r2SCAN+U with the gap of HSE06, with independent particles gives SrV2O5 (Pmmn) a film's extinction coefficient k at 365 nm of 0.05 and a film's refractive index n at 365 nm of 2.19.

r2SCAN predicts that monocalcium aluminate (No. 4) (temperature: 300) has a lattice thermal conductivity along c at 300 K by the Boltzmann equation in r2SCAN of 2.82 W/(m K).

r2SCAN predicts that lithium orthothioborate (No. 62) has a density of 1.68 g/cm³, an energy above competing phases of -6 meV/atom and a cohesive energy of 4.01 eV/atom.

r2SCAN predicts that Lu2WO6 (P2/c) has a density of 9.75 g/cm³, an energy above competing phases of -48 meV/atom and a cohesive energy of 7.02 eV/atom.

r2SCAN predicts that Na3BaGe3 (C2/m) has a shear modulus of 15 GPa and a Young's modulus of 38 GPa.

HSE06 predicts that CaReN₃ (No. 15) has a calculated least direct gap of 2.95 eV.

r2SCAN gives Ba₂Bi₂O₅(100) surface (No. 14) a surface energy of 0.31 J/m².

r2SCAN gives Sc₂Al₃ (No. 43) an energy of formation of -0.45 eV per atom.

r2SCAN gives Ti₃Ru₄Si (No. 123) a density of 8.64 g/cm³, an energy above competing phases of 23 meV/atom, a cohesive energy of 6.36 eV/atom and a states at Fermi level of 0.10 per eV per atom.

a fit to the RPA's screening (on r2SCAN's bands) gives BiZn₂O₂(AsO₄) (No. 62) an inverse range of the screening of 1.36 Å⁻¹.

r2SCAN predicts that Sc₅SiSe₅(010) surface (No. 12) has a surface energy of 0.54 J/m².

r2SCAN gives Mg₃CdS₄(331) surface (No. 215) a surface energy of 0.80 J/m².

r2SCAN predicts that the (20-21) surface of ScNb2B6 (P6/mmm) has a work function of 3.96 eV.

r2SCAN gives Ca₂Pb₃O₈ (No. 12) a net moment of 0.00 μB per atom.

r2SCAN gives Zr₂Cd₃ (No. 139) a volume of 21.6 Å³ per atom.

Boltzmann equation in r2SCAN+U predicts that bismuth nickel manganese oxide (No. 15) has a share of the lattice thermal conductivity that is tunnelling between modes at 300 K by the Boltzmann equation in r2SCAN+U of 18.54 % and a mean width of the phonons, as a share of their frequency, at 300 K by the Boltzmann equation in r2SCAN+U of 3.39 %.

r2SCAN predicts that Ag₂BeSnS₄ (No. 121) has an electronic permittivity of 6.69.

r2SCAN gives Sr₂HgN (No. 63) a density of 6.41 g/cm³, an energy above competing phases of -20 meV/atom, a cohesive energy of 2.86 eV/atom and a states at Fermi level of 0.40 per eV per atom.

r2SCAN+rVV10 predicts that Zn₂SiSe₄(001) surface (No. 82) has a surface energy of 0.63 J/m².

r2SCANh predicts that LaBiO3 (R3c) has a net moment of 0.00 μB per atom.

r2SCAN+U predicts that monoclinic Sr₂MnMoO₆ (remark: without scattering by spins) has a lattice thermal conductivity along a at 300 K by the Boltzmann equation in r2SCAN+U of 2.41 W/(m K), a lattice thermal conductivity along b at 300 K by the Boltzmann equation in r2SCAN+U of 2.35 W/(m K), a lattice thermal conductivity along c at 300 K by the Boltzmann equation in r2SCAN+U of 2.61 W/(m K), a lattice thermal conductivity in its best direction at 300 K by the Boltzmann equation in r2SCAN+U of 2.65 W/(m K) and a mean lattice thermal conductivity with one isotope of each element at 300 K by the Boltzmann equation in r2SCAN+U of 2.47 W/(m K).

HSE06+D3 predicts that Ga₄SnSb₂Se (No. 121) has a calculated band gap of 0.81 eV.

r2SCAN gives La₆ZnSi₂(001) surface (No. 40) a surface energy of 0.85 J/m².

r2SCAN+rVV10 gives CdAsP (No. 33) a change of the mean refractive index with pressure of -2.40 10⁻³ per GPa, a largest stress-optic coefficient of 49.27 per TPa, a largest acousto-optic figure of merit for longitudinal sound of 21.31 10⁻¹⁵ s³/kg and a largest Brillouin figure n⁷p²/ρv of 292 10⁻⁹ m² s/kg.

r2SCAN+U predicts that CuZnW₂O₈ (No. 1) has a free path beyond which half of the heat is carried at 300 K by the Boltzmann equation in r2SCAN+U of 21.1 nm and a share of the heat-carrying phonons' scattering that is by four-phonon collisions at 300 K by the Boltzmann equation in r2SCAN+U of 9.6 %.

r2SCAN+U gives Mn₂Sn₃O₈ (No. 186) (temperature: 300) a share of the heat-carrying phonons' scattering that is by four-phonon collisions at 300 K by the Boltzmann equation in r2SCAN+U of 3.8 % and a free path beyond which half of the heat is carried at 300 K by the Boltzmann equation in r2SCAN+U of 87.2 nm.

r2SCAN+D4 gives Tb2NCl2 (P-3m1) a share of the heat-carrying phonons' scattering that is by four-phonon collisions at 300 K by the Boltzmann equation in r2SCAN of 7.4 % and a free path beyond which half of the heat is carried at 300 K by the Boltzmann equation in r2SCAN of 48.7 nm.

r2SCAN+DMFT at 600 K with a fixed double counting gives FeCo₃Ni₃ (No. 176) a daylight transmittance of a metal's 10 nm film by DMFT of 22 %, a paramagnet's gap in DMFT's optics of 0.0 eV, a weight of the conductivity under 0.5 eV by DMFT, as a share of the bands' of 73 %, an absorption coefficient at 5000 nm by DMFT of 41.7 per μm, a reflectance at 5000 nm by DMFT of 89 % and a solar absorptance of a flat surface by DMFT of 27.7 %.

r2SCAN+DMFT at 600 K with no U on the anions predicts that Mg₃NiO₄ (No. 221) has a photon energy at which an insulator's absorption reaches 5 per μm by DMFT of 4.7 eV, a solar absorptance of a 200 nm film by DMFT of 0.1 %, an absorption coefficient at 633 nm by DMFT of 0.0 per μm, a reflectance at 633 nm by DMFT of 9 % and a gap of the paramagnet in DMFT's optics of 3.5 eV.

Boltzmann equation in r2SCAN+U predicts that spinel CoCr2O4 (Fd-3m) (remark: without scattering by spins) has a ratio of the best direction's lattice thermal conductivity to the worst's at 300 K by the Boltzmann equation in r2SCAN+U of 1.00, a lattice thermal conductivity in its worst direction at 300 K by the Boltzmann equation in r2SCAN+U of 54.06 W/(m K) and a mean lattice thermal conductivity in r2SCAN+U at 300 K of 54.1 W/(m K).

r2SCAN predicts that Zr₃Mn₂Ga₆ (No. 59) has a density of 7.13 g/cm³, an energy above competing phases of -2 meV/atom, a cohesive energy of 4.23 eV/atom and a states at Fermi level of 0.57 per eV per atom.

r2SCAN predicts that Ho2Ir2Si (C2/c) has a plasma energy in r2SCAN of 2.99 eV, a resistivity at 300 K of a square wire 8 nm wide in r2SCAN of 92.6 μΩ cm, a phonon-limited resistivity at 77 K by Ziman's formula in r2SCAN of 19.91 μΩ cm, a Drude lifetime of the electrons at 300 K in r2SCAN of 5.5 fs, a rise of the phonon-limited resistivity with temperature at 300 K in r2SCAN of 0.349 % per K and a ratio of the highest to the lowest resistivity by direction in r2SCAN of 2.38.